{"compound": "RaPbF₆", "space_group": "Cmme", "method": "DD-r²SCANH with spin-orbit coupling", "theoretical band gap [eV]": 6.8}
{"compound": "Cs₂Ga₂O(AsO₄)₂", "space_group": "P1̄", "method": "r²SCAN", "bulk modulus [GPa]": 29}